harmonic transition-state theory on rev-vdW-DF2 gives surface decomposition of SiH3* to SiH2* + H* on the Si termination of TiSi2(111) in the C54 phase (remark: this method missed its lab check on barriers) a log10 of the forward rate constant in s⁻¹ (200 °C) of 10.9, a log10 of the forward rate constant in s⁻¹ (300 °C) of 11.3, a log10 of the forward rate constant in s⁻¹ (400 °C) of 11.5 and a log10 of the backward rate constant in s⁻¹ (300 °C, per site at unit coverages) of 9.4.
PBEsol (partly with r2SCAN force constants) + T-matrix and Boltzmann transport gives tin incorporated on the aluminum sublattice in alpha-Al2O3 [R-3c] (charge +1, no free-carrier scattering, 1e20 defects/cm³) (remark: the same calculation in r2SCAN missed its lab check on dopants that give free carriers; the defect's scattering is probably a little low) a mean phonon-defect scattering rate (2 THz) of 1.4 ns⁻¹, a mean phonon-defect scattering rate (3 THz) of 12 ns⁻¹, a mean phonon-defect scattering rate (4 THz) of 120 ns⁻¹, a mean phonon-defect scattering rate (6 THz) of 140 ns⁻¹, a mean phonon-defect scattering rate (8 THz) of 95 ns⁻¹ and a mean phonon-defect scattering rate (12 THz) of 110 ns⁻¹.
r2SCAN+rVV10 gives the reaction MoOCl4 → MoOCl3* + Cl* at a full inhibitor layer of butanethiol (bound by BuSH → C4H9S* + ½ H2; 5.6 per nm²) on clean TiN (100) facet (1.78 nm² cell) (remark: not checked against measurements; from a constrained structure, not a true saddle; its electronic state is in doubt; the inhibitors move aside, over an unknown barrier; the reference layer relaxed to a lower form) a transition-state energy (relative to the separated reactants) of 1.17 eV and a shift of the transition-state energy by the inhibitor (inhibited less uninhibited surface, each at its best site) of 6.62 eV.
r²SCAN gives 4H-SiC (P63mc) with P on 2.78% of the C sites (1.3×10²¹ cm⁻³) (periodic array of neutral dopants, site beside 4 Si (hexagonal), at the undoped r2SCAN lattice, site symmetry 3m, no spin-orbit coupling) (remark: the same calculation in HSE06 missed its lab check; another form is close in energy, and other methods may prefer it) a computed change in the band gap (undoped host with as many electrons in jellium) of -0.012 eV, an optical effective mass (undoped host with as many electrons in jellium) of 0.443 m_e and a unscreened plasma energy (undoped host with as many electrons in jellium) of 2.05 eV.
RPBE//rev-vdW-DF2 predicts that RhF3 adsorbed on Si-terminated MnP-type RhSi(011) (axes b < a < c) (remark: the same calculation in rev-vdW-DF2 missed its lab check on binding energies) has a harmonic free energy of adsorption at 10 Pa (200 °C) of -2.86 eV, a harmonic free energy of adsorption at 10 Pa (300 °C) of -2.58 eV and a harmonic free energy of adsorption at 10 Pa (400 °C) of -2.30 eV.
HSE06-D3(BJ)//r2SCAN+rVV10 predicts that the etch step (*Si)SiF3 + HF(g) + HF(g) → *SiH + HF(g) + SiF4(g) (HF breaking the last Si-Si back bond, with a second HF as the proton's relay; once the site has reacted with 2 HF) on (110) surface of silicon with every outermost atom terminated by a single hydrogen atom (1.25 nm² cell) (remark: its k-points omit Γ, so the gap may be too wide; may include the relief of strain in an etched pit) has a computed gap of the thin slab with its surface states (after the step, with any gaseous product gone) of 2.55 eV, a highest occupied level of the slab (after the step, with any gaseous product gone, relative to vacuum) of -5.59 eV and a lowest unoccupied level of the slab (after the step, with any gaseous product gone, relative to vacuum) of -3.03 eV.
ωB97M-V//ωB97X-D3(BJ) predicts that the gas-phase dissociative ionization e⁻ + GaH2I → GaHI + H⁺ + 2 e⁻ (remark: not checked against measurements) has a thermochemical threshold energy at 0 K of 16.69 eV.
RPBE ΔSCF on r2SCAN+rVV10 geometries predicts that a Cl atom (in Cl2Si; bonded to Si) of reacted Si2Cl6 (split into Cl2Si (on Ir and O), Cl3OSi (with O from the slab, on Ir) and Cl (on Ir)) on Ir(111)-(2×2) with 0.25 ML of O in fcc sites (coverage 0.98 per nm²) (remark: not checked against measurements; other products may be lower) has a core-level Cl 2p3/2 binding-energy shift (relative to Cl bonded to Si in gaseous Si2Cl6, after adding the adsorbate-free surface's work function) of -2.07 eV.